rhombohedral GeBi2Te4 in R-3m, neutral Ge antisite on the Te site (Ge(Te)) (3-fold site), 28-atom supercell, elemental reference states
functional: DFT (PBEsol)
remark: doubtful: it includes the strain energy of another functional's geometry
formation enthalpy: 1.7 eV

trigonal Au3AgIn in P3m1, neutral Au monovacancy (V(Au)) (next to 3 Ag, 6 Au and 2 In), 30-atom supercell, elemental reference states
functional: DFT-LDA
formation enthalpy: 0.3 eV

tetragonal ZrCuSi2 in P4/nmm, neutral Zr self-interstitial (Zr(i)), 32-atom supercell, elemental reference states
functional: PET-OMAD-S (machine-learned potential)
formation enthalpy: 2.5 eV

rhombohedral MgZnGe2O6 in R3, neutral Ge antisite on the Zn site (Ge(Zn)), 40-atom supercell, elemental reference states
functional: DFT (PBEsol)
formation enthalpy: 2.1 eV

Ti2Al5 in R-3m, neutral O interstitial, 28-atom cell, Ti-rich
functional: MACE-MPA-0 (machine-learned potential)
formation enthalpy: -5.6 eV

trigonal Ga2AlPSb2 in P3m1, neutral Sb monovacancy (V(Sb)) (next to 3 Al and 1 Ga), 24-atom supercell, elemental reference states
functional: PBEsol+D3
remark: doubtful: it includes the strain energy of another functional's geometry
formation enthalpy: 2.9 eV

monoclinic BiSb5Se3Te6 in Cm, neutral Cu interstitial defect (Cu(i)), 45-atom supercell, elemental reference states
functional: PBE+D3(BJ)
remark: doubtful
formation enthalpy: 1.0 eV

rhombohedral perovskite potassium niobate, neutral K monovacancy (V(K)), 35-atom supercell, elemental reference states
functional: MACE-MPA-0 (machine-learned potential)
formation enthalpy: 3.6 eV

hexagonal CaCu5 in P6/mmm, neutral Cu monovacancy (V(Cu)) (8-fold site), Cu-rich environment, 36 atoms per supercell
functional: DFT (r2SCAN)
remark: doubtful: it includes the strain energy of another functional's geometry
formation enthalpy: 1.2 eV

Al3PAsSb in Cm, neutral Al-on-Sb antisite, 54-atom cell, from the pure elements
functional: RPBE+D3
remark: doubtful: it includes the strain energy of another functional's geometry
formation enthalpy: 2.3 eV

trigonal TiTaNbC3 in P3m1, neutral Nb antisite on the Ti site (Nb(Ti)), 24-atom supercell, elemental reference states
functional: revPBE
remark: doubtful: it includes the strain energy of another functional's geometry
formation enthalpy: 0.7 eV

In2GaP2As in P3m1, neutral In vacancy (next to 3 As and 1 P), 24-atom cell, from the pure elements
functional: WC
remark: doubtful: it includes the strain energy of another functional's geometry
formation enthalpy: 2.9 eV

CSi9 in I-4m2, neutral Si vacancy (site 5 of 5), 50-atom cell, C-rich
functional: PET-MAD-S 1.6 (machine-learned potential)
formation enthalpy: 2.7 eV

fluorite SrF2 in Fm-3m, neutral F vacancy, 24-atom cell, F-rich
functional: RPBE
remark: doubtful: it includes the strain energy of another functional's geometry
formation enthalpy: 6.6 eV

orthorhombic TaW in Cmmm, neutral N interstitial defect (N(i)), W-rich environment, 32 atoms per supercell
functional: MACE-MPA-0 (machine-learned potential)
formation enthalpy: -0.6 eV

orthorhombic AgAlSeTe in I2_12_12_1, neutral Al antisite on the Te site (Al(Te)), 32-atom supercell, elemental reference states
functional: DFT (PBEsol)
formation enthalpy: 2.9 eV

Ti2CN in P4/mmm, neutral Ti vacancy (next to 2 C and 4 N), 32-atom cell, from the pure elements
functional: DFT (PBEsol)
formation enthalpy: 5.7 eV

monoclinic FeNi3B4 in Pm, neutral Fe monovacancy (V(Fe)), 32-atom supercell, elemental reference states
functional: MACE-MPA-0 (machine-learned potential)
formation enthalpy: 1.5 eV

hexagonal NbWS4 in P-6m2, neutral S monovacancy (V(S)) (next to 3 Nb), 24-atom supercell, elemental reference states
functional: PET-OMAD-S (machine-learned potential)
remark: doubtful: it includes the strain energy of another functional's geometry
formation enthalpy: 2.7 eV

tetragonal AlVSe4 in I-4, neutral Se monovacancy (v(Se)), 30-atom supercell, elemental reference states
functional: DFT (PBEsol)
formation enthalpy: 2.4 eV

HfSSe, neutral Se antisite on the S site (Se(S)) in a sheet, 36-atom supercell, elemental reference states
functional: AM05
remark: doubtful: it includes the strain energy of another functional's geometry
formation enthalpy: 0.3 eV

rhombohedral ordered AlP0.8As0.2 in R3m, neutral Al monovacancy (V(Al)) (site 2 of 5), 70-atom supercell, elemental reference states
functional: DFT (PBE)
formation enthalpy: 4.1 eV

monoclinic ordered Ge0.125Si0.875 in Pm, neutral Ge antisite on the Si site (Ge(Si)) (site 1 of 7), Ge-rich environment, 32 atoms per supercell
functional: DFT (r2SCAN)
formation enthalpy: 0.0 eV

rhombohedral YScIn2N4 in R-3m, neutral Y antisite on the Sc site (Y(Sc)), 32-atom supercell, elemental reference states
functional: AM05
remark: doubtful: it includes the strain energy of another functional's geometry
formation enthalpy: 0.0 eV

orthorhombic CrTiS4 in Cmmm, neutral Ti monovacancy (V(Ti)), 24-atom supercell, elemental reference states
functional: vdW-DF-C09
formation enthalpy: 6.0 eV

tetragonal ordered Sn0.25Si0.25Ge0.5 in I-42d, neutral Si monovacancy (V(Si)), -3% biaxial (001) strain, 32-atom supercell, elemental reference states
functional: revPBE+D3(BJ)
remark: doubtful: it includes the strain energy of another functional's geometry
formation enthalpy: 1.7 eV

WSeTe in P63mc, neutral Se vacancy, 24-atom cell, from the pure elements
functional: DFT (PBE)
remark: doubtful: it includes the strain energy of another functional's geometry
formation enthalpy: 3.5 eV

monoclinic Ga2AlSb3 in Cm, neutral Sb monovacancy (V(Sb)) (next to 2 Al and 2 Ga), 30-atom supercell, elemental reference states
functional: PET-MAD-S 1.6 (machine-learned potential)
formation enthalpy: 3.6 eV

cubic Fe (iron) in Fm-3m, neutral Fe self-interstitial (Fe(i)), 27-atom supercell, elemental reference states
functional: PET-OMat-S (machine-learned potential)
formation enthalpy: 5.0 eV

zinc metasilicate ilmenite, neutral Si antisite on the Zn site (Si(Zn)), 40-atom supercell, elemental reference states
functional: DFT (PBE)
formation enthalpy: 2.3 eV

hexagonal mercuric oxide in P3_121, neutral H interstitial defect (H(i)), O-rich environment, 24 atoms per supercell
functional: DFT-LDA
remark: doubtful: it includes the strain energy of another functional's geometry
formation enthalpy: -0.6 eV

orthorhombic ordered Ge0.2Si0.8 in Imma, neutral Si monovacancy (V(Si)) (site 2 of 4), Ge-rich environment, 30 atoms per supercell
functional: DFT (PBE)
formation enthalpy: 3.1 eV